When tetragonal Cs2CaF4 (space group I4/mmm) is calculated with r²SCAN, the electron band mass is 0.49 m0.
When orthorhombic Sr2YFe2AlO7 (space group Ima2) is calculated with r2SCAN+U, the electron band mass is 0.71 m0.
When tetragonal Ag4IBr2Cl (space group I-42m) is calculated with r2SCAN+rVV10, the electron band mass is 0.25 m0.
We ran r2SCAN+rVV10 on monoclinic Tl2CeDySe4 (space group P2/m) and found that its electron band mass is 8.50 m0.
We ran r2SCAN+rVV10 on hexagonal Ba4OCl6 (space group P6_3mc) and found that its electron band mass is 0.57 m0.
We ran r²SCAN on orthorhombic LiY4AgO8 (space group Cmmm) and found that its electron band mass is 1.40 m0.
When triclinic C2H5KN3O3PS2 (space group P-1) is calculated with r2SCAN+rVV10, the electron band mass is 6.40 m0.
When tetragonal Fr4Mn3F10 (space group I4/mmm) is calculated with r2SCAN+U, the electron band mass is 0.40 m0.
We ran r2SCAN+rVV10 on C20H17GeN (space group P-1) and found that its electron band mass is 2.60 m0.
We ran r²SCAN on orthorhombic Ba4FeGa2S6F4 (space group Pnma) and found that its electron band mass is 7.30 m0.
We ran r2SCAN+U+rVV10 on TlMnFeCl6 (space group P312) and found that its electron band mass is 46.00 m0.
When monoclinic Rb2TeO3 (space group C2/m) is calculated with r²SCAN, the electron band mass is 1.40 m0.